Simulation summary

When an O atom (bonded to 2 In and 2 Zn; 2.79 Å from the defect) at an O vacancy holding one H (charge +1; as H on metal; the missing O was bonded to 3 In and 1 Zn; nearest metals In at 1.9 Å, In at 2.5 Å, In at 2.5 Å, Zn at 2.6 Å and In at 3.3 Å) in In-Ga-Zn oxide (amorphous, 5:1:3 metal atomic ratio) is calculated with HSE06 on r2SCAN geometries (remark: such values missed their lab check; a learned potential made the glass; includes a lasting rearrangement of the glass; the sign means little, as η is near 1), the electric quadrupole coupling constant C_Q of the O-17 nucleus is 1.85 MHz.
We ran LAK on r2SCAN geometries on an O atom (bonded to 2 In, 1 Ga and 1 Zn; 3.40 Å from the defect) at an O vacancy (charge 0; the missing O was bonded to 2 In and 1 Ga; nearest metals Ga at 1.9 Å, In at 1.9 Å, In at 2.4 Å, Zn at 3.3 Å and Zn at 3.4 Å) in amorphous InGaZnO4 of low density (4.75 g/cm³) (remark: such values missed their lab check; a learned potential made the glass; the structure isn't a minimum in HSE06) and found that its electric quadrupole coupling constant C_Q of the O-17 nucleus is 1.07 MHz.
When an O atom (bonded to 2 In, 1 Ga and 1 Zn; 2.71 Å from the defect) at an O vacancy holding one H (charge +1; as H on metal; the missing O was bonded to 2 Ga and 1 Zn; nearest metals Ga at 1.8 Å, Zn at 2.1 Å, Ga at 2.3 Å, Zn at 2.9 Å and In at 3.2 Å) in In-Ga-Zn oxide (amorphous, 2:1:2 metal atomic ratio) is calculated with HSE06 on r2SCAN geometries (remark: such values missed their lab check; a learned potential made the glass), the electric quadrupole coupling constant C_Q of the O-17 nucleus is -2.69 MHz.
When an O atom (of a hydroxyl; neighbours Zn at 1.98 Å (which has 3 O), In at 2.18 Å (5 O), Zn at 2.21 Å (5 O); H at 1.012 Å; 1.01 Å from the defect) at an O vacancy holding two H (charge +2; as one H on metal and a hydroxyl; the missing O was bonded to 1 In and 3 Zn; nearest metals Zn at 1.9 Å, Zn at 1.9 Å, In at 2.4 Å, Zn at 2.5 Å and Zn at 3.0 Å) in amorphous In-Zn-O with In:Zn = 1:3 is calculated with HSE06 on r2SCAN geometries (remark: such values missed their lab check; a learned potential made the glass), the electric quadrupole coupling constant C_Q of the O-17 nucleus is -4.11 MHz and the η (EFG) is 0.65.
When an O atom (bonded to 2 In, 1 Ga and 1 Zn; to 2 In and 1 Ga without the defect; 3.66 Å from the defect) at an O vacancy holding one H (charge -1; as H on metal; the missing O was bonded to 2 In and 2 Zn; nearest metals Zn at 1.9 Å, In at 1.9 Å, Zn at 2.3 Å, In at 2.6 Å and Zn at 3.7 Å) in In-Ga-Zn oxide (amorphous, 2:1:3 metal atomic ratio) is calculated with DFT (r2SCAN) (remark: such values missed their lab check; a learned potential made the glass; it may ionize in a larger cell; metals trap two of the electrons, and in HSE06 such forms are almost never as stable as charge +1), the electric quadrupole coupling constant C_Q of the O-17 nucleus is -2.76 MHz and the η (EFG) is 0.23.
When an O atom (bonded to 3 In and 1 Zn at 2.14 to 2.19 Å) (the higher in coupling of 2 such) in amorphous In-Ga-Zn oxide (In:Ga:Zn = 4:1:1) (defect-free, quenched sample 2) is calculated with LAK on r2SCAN geometries (remark: such values missed their lab check; a learned potential made the glass), the electric quadrupole coupling constant C_Q of the O-17 nucleus is 3.18 MHz.
We ran LAK on r2SCAN geometries on an O atom (bonded to 3 In and 1 Zn at 2.10 to 2.49 Å) in In-Ga-Zn oxide (amorphous, 3:1:2 metal atomic ratio) (pristine structure from quench run 3) (remark: such values missed their lab check; a learned potential made the glass) and found that its electric quadrupole coupling constant C_Q of the O-17 nucleus is 3.60 MHz.
We ran LAK on r2SCAN geometries on an O atom (bonded to 2 In, 1 Ga and 1 Zn at 2.03 to 2.22 Å) in In-Ga-Zn oxide (amorphous, 2:1:1 metal atomic ratio) (pristine structure from quench run 1) (remark: such values missed their lab check; a learned potential made the glass) and found that its electric quadrupole coupling constant C_Q of the O-17 nucleus is -2.80 MHz.
When an O atom (bonded to 1 In and 2 Zn; 2.78 Å from the defect) at an O vacancy (charge 0; the missing O was bonded to 1 Ga and 3 Zn; nearest metals Zn at 1.5 Å, Zn at 1.6 Å, Zn at 1.6 Å, Ga at 2.7 Å and In at 3.5 Å) in amorphous In-Ga-Zn oxide (In:Ga:Zn = 1:2:1) is calculated with LAK on r2SCAN geometries (remark: such values missed their lab check; a learned potential made the glass), the electric quadrupole coupling constant C_Q of the O-17 nucleus is 4.59 MHz.
When an O atom (bonded to 4 Zn; 2.90 Å from the defect) at interstitial H (charge +1; as a hydroxyl; nearest metals Zn at 2.3 Å, Zn at 2.4 Å, Zn at 2.5 Å, Zn at 2.6 Å and In at 2.7 Å) in In-Ga-Zn oxide (amorphous, 1:1:4 metal atomic ratio) is calculated with LAK on r2SCAN geometries (remark: such values missed their lab check; a learned potential made the glass; the sign means little, as η is near 1), the electric quadrupole coupling constant C_Q of the O-17 nucleus is -1.66 MHz.
We ran DFT (r2SCAN) on an O atom (bonded to 1 In, 1 Ga and 2 Zn; 3.79 Å from the defect) at an O vacancy holding one H (charge -1; as H on metal; the missing O was bonded to 2 In and 2 Zn; nearest metals Zn at 1.6 Å, In at 1.9 Å, Zn at 2.3 Å, In at 2.8 Å and Zn at 3.5 Å) in In-Ga-Zn oxide (amorphous, 1:1:2 metal atomic ratio) (remark: such values missed their lab check; a learned potential made the glass; metals trap two of the electrons, and in HSE06 such forms are almost never as stable as charge +1) and found that its electric quadrupole coupling constant C_Q of the O-17 nucleus is 3.59 MHz and its η (EFG) is 0.85.
We ran HSE06 on r2SCAN geometries on an O atom (bonded to 3 Ga; 3.79 Å from the defect) at interstitial H (charge +1; as a hydroxyl; nearest metals Zn at 2.5 Å, Zn at 2.5 Å, Zn at 2.7 Å, Zn at 2.9 Å and Zn at 3.2 Å) in amorphous Ga-Zn-O with Ga:Zn = 1:2 (remark: such values missed their lab check; a learned potential made the glass; includes a lasting rearrangement of the glass) and found that its electric quadrupole coupling constant C_Q of the O-17 nucleus is 4.96 MHz.
We ran LAK on r2SCAN geometries on an O atom (neighbours Ga at 1.78 Å (which has 4 O), Ga at 1.79 Å (4 O); 2.95 Å from the defect) at an O vacancy holding one H (charge -1; as H on metal; the missing O was bonded to 3 Ga; nearest metals Ga at 1.5 Å, Ga at 1.6 Å, Ga at 2.1 Å, Ga at 2.7 Å and Ga at 3.4 Å) in amorphous In-Ga-Zn oxide (In:Ga:Zn = 1:4:1) (remark: such values missed their lab check; a learned potential made the glass; metals trap two of the electrons, and in HSE06 such forms are almost never as stable as charge +1) and found that its electric quadrupole coupling constant C_Q of the O-17 nucleus is -6.53 MHz and its η (EFG) is 0.24.
When an O atom (bonded to 1 Ga and 2 Zn; 2.98 Å from the defect) at interstitial H (charge +1; as a hydroxyl; nearest metals Zn at 2.4 Å, In at 2.4 Å, Zn at 2.6 Å, Ga at 2.7 Å and Zn at 2.9 Å) in In-Ga-Zn oxide (amorphous, 2:2:1 metal atomic ratio) is calculated with LAK on r2SCAN geometries (remark: such values missed their lab check; a learned potential made the glass), the electric quadrupole coupling constant C_Q of the O-17 nucleus is 3.84 MHz.
When an O atom (bonded to 2 In and 1 Ga; to 3 In and 1 Ga without the defect; 2.21 Å from the defect) at interstitial H (charge +1; as a hydroxyl; nearest metals In at 2.6 Å, In at 2.7 Å, In at 2.7 Å, In at 3.0 Å and Ga at 3.0 Å) in amorphous In-Ga-O with In:Ga = 1:1 is calculated with HSE06 on r2SCAN geometries (remark: such values missed their lab check; a learned potential made the glass; includes a lasting rearrangement of the glass), the electric quadrupole coupling constant C_Q of the O-17 nucleus is 4.35 MHz.
We ran LAK on r2SCAN geometries on an O atom (bonded to 4 In; 3.87 Å from the defect) at an O vacancy (charge 0; the missing O was bonded to 3 In; nearest metals In at 1.8 Å, In at 1.9 Å, In at 2.7 Å, Zn at 3.0 Å and Zn at 3.3 Å) in amorphous In-Zn-O with In:Zn = 1:1 (remark: such values missed their lab check; a learned potential made the glass) and found that its electric quadrupole coupling constant C_Q of the O-17 nucleus is 1.20 MHz.
We ran r2SCAN with semicore states on an O atom (bonded to 2 Ga and 1 Zn at 1.81 to 2.05 Å) in In-Ga-Zn oxide (amorphous, 1:3:2 metal atomic ratio) (pristine structure from quench run 2) (remark: such values missed their lab check; a learned potential made the glass; the sign means little, as η is near 1) and found that its electric quadrupole coupling constant C_Q of the O-17 nucleus is 4.30 MHz.
We ran HSE06 on r2SCAN geometries on an O atom (bonded to 3 In and 1 Ga at 1.87 to 2.25 Å) in amorphous In-Ga-Zn oxide (In:Ga:Zn = 10:1:1) (defect-free, quenched sample 1) (remark: such values missed their lab check; a learned potential made the glass) and found that its electric quadrupole coupling constant C_Q of the O-17 nucleus is 1.69 MHz.
When an O atom (bonded to 4 In; 3.58 Å from the defect) at interstitial H (charge +1; as a hydroxyl; nearest metals In at 2.4 Å, In at 2.4 Å, In at 2.8 Å, In at 2.9 Å and In at 3.3 Å) in a-In₂O₃ is calculated with HSE06 on r2SCAN geometries (remark: such values missed their lab check; a learned potential made the glass), the electric quadrupole coupling constant C_Q of the O-17 nucleus is -1.10 MHz.
When an O atom (bonded to 2 In and 1 Zn; 3.73 Å from the defect) at interstitial H (charge -1; as a hydroxyl; nearest metals In at 2.5 Å, In at 2.6 Å, Zn at 2.6 Å, Zn at 2.7 Å and In at 2.9 Å) in In-Ga-Zn oxide (amorphous, 5:1:6 metal atomic ratio) is calculated with LAK on r2SCAN geometries (remark: such values missed their lab check; a learned potential made the glass; it may ionize in a larger cell; metals trap two of the electrons, and in HSE06 such forms are almost never as stable as charge +1; includes a lasting rearrangement of the glass), the electric quadrupole coupling constant C_Q of the O-17 nucleus is 3.03 MHz.
We ran HSE06 on r2SCAN geometries on an O atom (bonded to 1 In, 1 Ga and 2 Zn; 3.14 Å from the defect) at interstitial H (charge -1; as H on metal; nearest metals Zn at 1.6 Å, Ga at 2.6 Å, Ga at 2.7 Å, Ga at 3.1 Å and Ga at 3.1 Å) in amorphous In-Ga-Zn oxide (In:Ga:Zn = 2:3:1) (remark: such values missed their lab check; a learned potential made the glass; usually not the lowest form at this charge) and found that its electric quadrupole coupling constant C_Q of the O-17 nucleus is 2.79 MHz.
When an O atom (bonded to 3 Ga; 3.09 Å from the defect) at an O vacancy holding one H (charge -1; as H on metal; the missing O was bonded to 3 Ga; nearest metals Ga at 1.1 Å, Ga at 1.6 Å, Ga at 2.5 Å, Ga at 3.1 Å and Ga at 3.4 Å) in a-Ga₂O₃ is calculated with HSE06 on r2SCAN geometries (remark: such values missed their lab check; a learned potential made the glass; metals trap two of the electrons, and in HSE06 such forms are almost never as stable as charge +1), the electric quadrupole coupling constant C_Q of the O-17 nucleus is 5.90 MHz.
We ran LAK on r2SCAN geometries on an O atom (bonded to 3 In; 3.13 Å from the defect) at an O vacancy holding one H (charge -1; as H on metal; the missing O was bonded to 2 In, 1 Ga and 1 Zn; nearest metals Ga at 2.1 Å, In at 2.1 Å, Zn at 2.4 Å, In at 2.5 Å and In at 3.6 Å) in In-Ga-Zn oxide (amorphous, 3:2:1 metal atomic ratio) (remark: such values missed their lab check; a learned potential made the glass; metals trap two of the electrons, and in HSE06 such forms are almost never as stable as charge +1; includes a lasting rearrangement of the glass) and found that its electric quadrupole coupling constant C_Q of the O-17 nucleus is 4.07 MHz.
When an O atom (bonded to 4 Zn; 2.65 Å from the defect) at an O vacancy holding one H (charge +1; as H on metal; the missing O was bonded to 2 Ga and 2 Zn; nearest metals Ga at 1.8 Å, Ga at 2.3 Å, Zn at 2.3 Å, Zn at 2.5 Å and Zn at 3.2 Å) in In-Ga-Zn oxide (amorphous, 1:3:6 metal atomic ratio) is calculated with LAK on r2SCAN geometries (remark: such values missed their lab check; a learned potential made the glass), the electric quadrupole coupling constant C_Q of the O-17 nucleus is -2.39 MHz.